Simulation summary

formula & symmetry & functional & result \\
\hline
NaLu$_{5}$S$_{8}$ & P2/m & DFT-r2SCAN & formation energy -2.23 eV/atom \\
barium cobalt orthosilicate & Cc & DFT-PBEsol & magnetic moment 0.00 μB/atom \\